{"compound": "PbTlAsF6", "space_group": "#143", "method": "hybrid DFT (HSE06)", "theoretical band gap [eV]": 4.78}
{"compound": "Ta3O6N", "space_group": "#8", "method": "DFT (r2SCAN)", "shear modulus [GPa]": 82.9, "Young's modulus [GPa]": 220, "Poisson ratio": 0.33, "density [g/cm³]": 7.89, "hydrostatic bulk modulus [GPa]": 214, "universal anisotropy index": 1.2}
{"compound": "SrZn2Ga5", "space_group": "Immm", "method": "DFT (r2SCAN)", "states at the Fermi level [per eV per atom]": 0.22}
{"compound": "AgLi2SbSe4", "space_group": "#82", "method": "r2SCAN+rVV10", "electron mass (in the ab plane) [m_e]": 0.46, "electron mass (along c) [m_e]": 0.64}
{"compound": "manganous sulfite", "space_group": "#148", "method": "r2SCAN+U shifted to the HSE06 gap", "refractive index at long wavelengths": 1.78, "electronic permittivity": 3.18, "refractive index at 589 nm": 1.81, "birefringence at long wavelengths": 0.005, "birefringence at 589 nm": 0.005, "Abbe number": 43}
{"compound": "V3Cu5TlO13", "space_group": "#2", "method": "r2SCAN+U", "field gradient Vzz (Tl) [×10²¹ V/m²]": -2.96, "field gradient's asymmetry (Tl)": 0.67}
{"compound": "Zn6IrZr2", "space_group": "#164", "method": "DFT (r2SCAN)", "width of hyperbolic range [eV]": 0.00, "mean interband ε2 from 800 to 2500 nm": 51}
{"compound": "K2PmHoTe4", "space_group": "P2/m", "method": "r2SCAN+rVV10", "formation energy [eV per atom]": -1.66}
{"compound": "ReCdO4Cl", "space_group": "#12", "method": "DFT (r2SCAN)", "electrons per atom (filled shells, Cl 3p)": 5.7, "band centre from the valence band top (filled shells, Cl 3p) [eV]": -0.81}
{"compound": "AuFeO3", "space_group": "#12", "method": "r2SCAN+U", "largest spin moment within a sphere [μB]": 3.81}
{"compound": "WCoTeO6", "space_group": "#18", "method": "r2SCAN+U+rVV10", "net magnetic moment [μB per atom]": 0.00}
{"compound": "Y5Rh2Ga", "space_group": "I4/mcm", "method": "DFT (r2SCAN)", "electrons outside the atoms per formula unit": 0.06}
{"compound": "BaSb(PO4)2", "space_group": "P-3", "method": "DFT (r2SCAN)", "quadrupole coupling size (Sb) [MHz]": 33.9, "highest NQR line (Sb) [MHz]": 10.2, "field gradient Vzz (P) [×10²¹ V/m²]": -2.53, "field gradient's asymmetry (P)": 0.00}
{"compound": "CoFr2O3", "space_group": "#63", "method": "r2SCAN+U", "nearest neighbours (Co–O) [Å]": 1.75, "nearest neighbours (Fr–O) [Å]": 3.05}
{"compound": "Ir2NbZrCa", "space_group": "#119", "method": "DFT (r2SCAN)", "mean Bader basin volume (Ca) [Å³]": 14.3, "mean Bader basin volume (Zr) [Å³]": 14.8, "mean Bader basin volume (Nb) [Å³]": 16.9, "mean Bader basin volume (Ir) [Å³]": 30.6}
{"compound": "LaSnSb2", "space_group": "P4/mmm", "method": "r2SCAN+rVV10", "field gradient Vzz (La) [×10²¹ V/m²]": -4.64, "field gradient's asymmetry (La)": 0.00, "quadrupole coupling size (La) [MHz]": 23.1, "highest NQR line (La) [MHz]": 4.96, "field gradient Vzz (Sn) [×10²¹ V/m²]": 11.4, "field gradient's asymmetry (Sn)": 0.00}
{"compound": "La8PTe4S3", "space_group": "#166", "method": "r2SCAN+rVV10", "bulk modulus [GPa]": 70}
{"compound": "GaMnMoC", "space_group": "#187", "method": "DFT (r2SCAN)", "theoretical band gap [eV]": 0.00}
{"compound": "Ag2Mg(CO3)2", "space_group": "C2/m", "method": "r2SCAN+SOC", "valence spin splitting [meV]": 0.00, "valence spin splitting coefficient α [eV Å]": 0.00, "conduction spin splitting [meV]": 0.00, "conduction spin splitting coefficient α [eV Å]": 0.00}
{"compound": "Pt2MgLi2Si2", "space_group": "#166", "method": "DFT (r2SCAN)", "permittivity at 633 nm (ε1)": -6.6, "permittivity at 633 nm (ε2)": 13}
{"compound": "Zn3NiLa2", "space_group": "#25", "method": "DFT (r2SCAN)", "remark": "elastically unstable", "elastic constant (C11) [GPa]": 62.8, "elastic constant (C12) [GPa]": 45.8, "elastic constant (C13) [GPa]": 50.9, "elastic constant (C22) [GPa]": 105, "elastic constant (C23) [GPa]": 61.3, "elastic constant (C33) [GPa]": 103}
{"compound": "CaLa2Ag3", "space_group": "P4/mmm", "method": "DFT (r2SCAN)", "interband ε2 (3 eV)": 7.1, "interband ε2 (5 eV)": 5.4}
{"compound": "C18H14N2", "space_group": "#7", "method": "r2SCAN+rVV10", "hole mass (along b) [m_e]": 3.0, "hole mass (along c) [m_e]": 4.3}
{"compound": "YZr4O9", "space_group": "P1", "method": "DFT (r2SCAN)", "bulk over shear modulus": 2.48, "longitudinal sound speed [km/s]": 7.14, "transverse sound speed [km/s]": 3.66, "mean sound speed [km/s]": 4.10, "Debye temperature [K]": 529, "minimum lattice thermal conductivity [W/(m K)]": 1.5}
{"compound": "Rh3Ti2Ge", "space_group": "#65", "method": "DFT (r2SCAN)", "states at the Fermi level per eV per atom of its element (Ti 3d)": 1.41, "states at the Fermi level per eV per atom of its element (Rh 4d)": 0.53, "states at the Fermi level per eV per atom of its element (Ge 4s)": 0.060, "states at the Fermi level per eV per atom of its element (Ge 4p)": 0.30}
{"compound": "AgBa2O2Cl", "space_group": "#166", "method": "r2SCAN+rVV10", "field gradient Vzz (O) [×10²¹ V/m²]": 8.56, "field gradient's asymmetry (O)": 0.00, "quadrupole coupling size (O) [MHz]": 5.30, "highest NQR line (O) [MHz]": 1.59, "field gradient Vzz (Cl) [×10²¹ V/m²]": 0.075, "field gradient's asymmetry (Cl)": 0.00}
{"compound": "ZnRh2Sr3", "space_group": "#167", "method": "DFT (r2SCAN)", "plasma frequency [eV]": 2.52, "rms Fermi velocity [×10⁵ m/s]": 4.52, "resistivity times mean free path [×10⁻¹⁶ Ω m²]": 39.8, "lowest plasma frequency [eV]": 1.88, "highest plasma frequency [eV]": 3.45, "resistivity times mean free path along best axis [×10⁻¹⁶ Ω m²]": 22.1}
{"compound": "Zn4Pd5Hf", "space_group": "#123", "method": "DFT (r2SCAN)", "permittivity at 633 nm (ε1)": -8.8, "permittivity at 633 nm (ε2)": 9.5}
{"compound": "Mn3ClF5", "space_group": "#65", "method": "hybrid DFT (HSE06)", "theoretical least direct gap [eV]": 4.50}
{"compound": "rock-salt AmSe", "method": "r2SCAN+rVV10", "site moments (Am) [μB]": 6.47, "site moments (Se) [μB]": -0.08}
{"compound": "AlV2B6", "space_group": "#191", "method": "DFT (r2SCAN)", "nearest neighbours (B–B) [Å]": 1.72, "nearest neighbours (Al–B) [Å]": 2.32, "nearest neighbours (V–B) [Å]": 2.32}
{"compound": "Ta2Ni2Ru", "space_group": "P4/mbm", "method": "DFT (r2SCAN)", "states at the Fermi level per eV per atom of its element (Ta 5d)": 0.63, "states at the Fermi level per eV per atom of its element (Ni 3d)": 0.37, "states at the Fermi level per eV per atom of its element (Ru 4d)": 0.52}